Simulation summary

crystal & symmetry & system & functional & remark & result \\
\hline
Rb$_{2}$NbCl$_{6}$ & Fm$\bar{3}$m & neutral He at an interstitial site (He$_{\mathrm{i}}$), 36-atom host supercell & PBEsol+DMFT & - & largest lasting moment of a d shell in the paramagnet 0.914 μB; largest instantaneous moment of a d shell 1.595 μB \\
NbW$_{4}$CrN$_{6}$ & P$\bar{6}$m2 & neutral vacant W site (Va$_{\mathrm{W}}$) (site 2 of 2), 48-atom host supercell & PBEsol+DMFT & not the ground state & largest lasting moment of a d shell in the paramagnet 2.663 μB; largest instantaneous moment of a d shell 3.083 μB \\
Mo$_{2}$Ir$_{3}$Co$_{3}$ & P$\bar{6}$m2 & Re incorporated on the Mo sublattice (Re$_{\mathrm{Mo}}$) (site 1 of 2), 1/6 substitution & PBEsol+DMFT & - & largest lasting moment of a d shell in the paramagnet 0.427 μB; largest instantaneous moment of a d shell 1.772 μB \\
ReFeP & - & (010) film, about 8 Å thick, with Ru for the outermost Fe & PBEsol+DMFT & - & largest lasting moment of a d shell in the paramagnet 0.238 μB; largest instantaneous moment of a d shell 1.664 μB; mass enhancement of the quasiparticles 1.146 \\
CoNi & Pnma & (010) facet, d$_{slab}$ = 7.9 Å & PBEsol+DMFT & - & largest lasting moment of a d shell in the paramagnet 1.368 μB; largest instantaneous moment of a d shell 1.790 μB; mass enhancement of the quasiparticles 3.143 \\
Chinese purple & I4/mmm & neutral H at an interstitial site (H$_{\mathrm{i}}$), 40-atom host supercell & PBEsol+DMFT & - & largest lasting moment of a d shell in the paramagnet 0.897 μB; largest instantaneous moment of a d shell 1.044 μB \\
ZrTi2Fe3 & P4/mmm & - & PBEsol+DMFT & - & largest lasting moment of a d shell in the paramagnet 0.174 μB; largest instantaneous moment of a d shell 1.670 μB; mass enhancement of the quasiparticles 1.324 \\
Fe$_{3}$Co$_{2}$ & P4/mmm & - & PBEsol+DMFT & - & largest lasting moment of a d shell in the paramagnet 2.393 μB; largest instantaneous moment of a d shell 2.670 μB \\
MgNbRuAl & F-43m & - & PBEsol+DMFT & - & largest lasting moment of a d shell in the paramagnet 0.030 μB; largest instantaneous moment of a d shell 1.743 μB \\
NaNiAsO$_{4}$ & R$\bar{3}$ & - & PBEsol+DMFT & - & largest lasting moment of a d shell in the paramagnet 1.873 μB; largest instantaneous moment of a d shell 1.907 μB \\
NiCu4 & - & (110) film, about 8 Å thick ({210} on the underlying cubic axes), with Ru for the outermost Cu & PBEsol+DMFT & - & largest lasting moment of a d shell in the paramagnet 1.386 μB; largest instantaneous moment of a d shell 1.918 μB; mass enhancement of the quasiparticles 2.638 \\
MoAu$_{5}$ & Amm2 & - & PBEsol+DMFT & - & largest lasting moment of a d shell in the paramagnet 1.147 μB; largest instantaneous moment of a d shell 2.194 μB; mass enhancement of the quasiparticles 1.995 \\
FeGaAl & I4mm & neutral Al-on-Fe antisite defect (Al$_{\mathrm{Fe}}$), 27-atom host supercell & PBEsol+DMFT & - & largest lasting moment of a d shell in the paramagnet 0.395 μB; largest instantaneous moment of a d shell 1.665 μB \\
HfCoPt$_{2}$ & P4/mmm & - & PBEsol+DMFT & - & largest lasting moment of a d shell in the paramagnet 0.527 μB; largest instantaneous moment of a d shell 1.494 μB \\
La-438 & I4/mmm & - & PBEsol+DMFT & - & largest lasting moment of a d shell in the paramagnet 0.495 μB; largest instantaneous moment of a d shell 1.063 μB \\
TaCo2 & Fd-3m & V substituting for Ta, 1 in 8 & PBEsol+DMFT & - & largest lasting moment of a d shell in the paramagnet 0.710 μB; largest instantaneous moment of a d shell 2.031 μB \\
V$_{2}$W & - & (10$\bar{1}$0) thin film, t$_{film}$ ≈ 11 Å, surface ∥ parent {211}_cubic & PBEsol+DMFT & - & largest lasting moment of a d shell in the paramagnet 0.716 μB; largest instantaneous moment of a d shell 2.066 μB; mass enhancement of the quasiparticles 1.396 \\
K$_{2}$FeO$_{6}$I & Fm$\bar{3}$m & neutral He at an interstitial site (He$_{\mathrm{i}}$), 40-atom host supercell & PBEsol+DMFT & not the ground state & largest lasting moment of a d shell in the paramagnet 4.664 μB; largest instantaneous moment of a d shell 4.698 μB \\
Ta$_{3}$Ni & Pm$\bar{3}$n & - & PBEsol+DMFT & - & largest lasting moment of a d shell in the paramagnet 0.064 μB; largest instantaneous moment of a d shell 1.092 μB; mass enhancement of the quasiparticles 1.071 \\
Co$_{4}$Ga$_{3}$Ge & P4/mmm & Ir incorporated on the Co sublattice (Ir$_{\mathrm{Co}}$) (8-fold site), 1/16 substitution & PBEsol+DMFT & - & largest lasting moment of a d shell in the paramagnet 0.326 μB; largest instantaneous moment of a d shell 1.382 μB \\
MnCr2TeO8 & Cmmm & neutral O vacancy (next to 2 Cr and 1 Mn), 24-atom cell & PBEsol+DMFT & not the ground state & largest lasting moment of a d shell in the paramagnet 3.622 μB; largest instantaneous moment of a d shell 3.745 μB \\
Y$_{2}$RhNiAl & - & (100) thin film, about 8 Å thick, orientation given in the ordered crystal's axes, with indium in place of the outermost aluminum & PBEsol+DMFT & - & largest lasting moment of a d shell in the paramagnet 0.064 μB; largest instantaneous moment of a d shell 1.178 μB; mass enhancement of the quasiparticles 1.074 \\
WAl4 & P1 & Fe substituting for Al (site 5 of 7), 1 in 24 & PBEsol+DMFT & - & largest lasting moment of a d shell in the paramagnet 2.120 μB; largest instantaneous moment of a d shell 2.467 μB \\
beta-molybdenum diboride & R$\bar{3}$m & Se incorporated on the B sublattice (Se$_{\mathrm{B}}$) (site 1 of 2), 1/16 substitution & PBEsol+DMFT & - & largest lasting moment of a d shell in the paramagnet 0.051 μB; largest instantaneous moment of a d shell 1.723 μB \\